First-principles data

MgZnHg4Se4Te2 (Cm), at 4 GPa by TASK → calculated band gap 0.97 eV